DFT results

Formula & Space group & Case & Method & Remark & Calculated band gap [eV] & expt. \\
\hline
Zr2V2B3 & C2/m & - & N12 & - & 0.00 & - \\
MgO3Si orthopyroxene & - & - & GGA-PBEsol & - & 4.73 & band gap 8.8 eV (enstatite, 300 K, normal-incidence specular reflectance) \\
STe5Zn6 & P3m1 & ε_biax = +3% in the (10-10) plane & r²SCAN50 & - & 3.58 & - \\
NbIr2Co intermetallic & Cmcm & - & DFT-LDA & - & 0.00 & - \\
CH3N3O2Se & P-1 & at 2 GPa & DSH & - & 6.88 & - \\
CsAlS2 (cesium aluminum sulfide) & C2/c & - & PBE0-1/3 & - & 5.80 & - \\
Y5Ti3N8 (yttrium titanium nitride) & R-3m & uniaxial strain ε = -1.6% along [1-100] & HISS & - & 0.00 & - \\
La4PdO7 (lanthanum palladium oxide) & C2/m & - & EV93 & - & 0.51 & - \\
PbSn2HgSe4 (lead tin mercury selenide) & P2/m & - & HSE & - & 0.00 & - \\
SrTi3O7 & P21/m & -2% uniaxial strain along [100] & HSE & - & 3.98 & - \\
Pt3S3Se5Ta & P3m1 & - & rVV10+SOC & - & 0.00 & - \\
MgCd4SSe4 & R3m & - & HSE & - & 1.80 & - \\
AlAsGaP & Pmm2 & - & DFT-LDA & - & 1.12 & - \\
Hf2VS6 & R-3 & at 1 GPa & r²SCAN+D3(BJ) & - & 0.00 & - \\
Y4CNS2 & P2/m & +1.6% biaxial strain in the (001) plane & HSE03 & - & 0.00 & - \\
MgCu2HfTe4 (magnesium copper hafnium telluride) & I-42m & - & r²SCANh & - & 1.76 & - \\
Mn2Pt3 intermetallic & I4/mmm & - & r²SCAN & not the ground state & 0.00 & - \\
SrCu6F8 (strontium copper fluoride) & R-3 & - & HSE & - & 1.90 & - \\
Na4ZnBi2 & R-3m & - & SOGGA & doubtful: the gap is so narrow that the bands may be crossed or inverted & 0.03 & - \\
ordered MoGe0.75Sn0.25 & Amm2 & under 1 GPa pressure & HSE & - & 0.00 & - \\
Mg3Zr4Al intermetallic & P4/mmm & - & GGA-PBEsol & - & 0.00 & - \\
BGaP2 & P-4m2 & - & GW (G0W0@HSE06) & - & 1.56 & - \\
CaCdOS & P63mc & +1.5% uniaxial strain along [0001] & SCAN & doubtful: the pseudopotential, basis or grid may have caused an error & 2.10 & - \\
Cl2ILi & P6_3/mmc & under 1 GPa pressure & rSCAN & - & 0.82 & - \\